Computed values

CdSbO2I (P21/m, monoclinic) by r²SCAN → energy of formation -1.22 eV/atom
In3AlAsSb3 (Pm, monoclinic) by r²SCAN → energy of formation -0.27 eV/atom
LaYNb4Ru6 (I4/mmm) by WC (remark: doubtful: it includes the strain energy of another functional's geometry) → energy of formation -0.22 eV/atom
Ga3Bi3TeSe5 (Cm, monoclinic) by MACE-MPA-0 (machine-learned potential) → energy of formation -0.31 eV/atom
LaPt2Ag3 (P6/mmm, hexagonal) by BLYP → energy of formation -0.51 eV/atom
Al2PNbO8 (Cmmm) by LDA (remark: doubtful: it includes the strain energy of another functional's geometry) → energy of formation -2.95 eV/atom
WPt2Cu (P4/mmm, tetragonal) by r²SCAN → energy of formation -0.26 eV/atom
Ga4B3Sb7 (R3m, rhombohedral) by LDA (remark: doubtful: it includes the strain energy of another functional's geometry) → energy of formation 0.25 eV/atom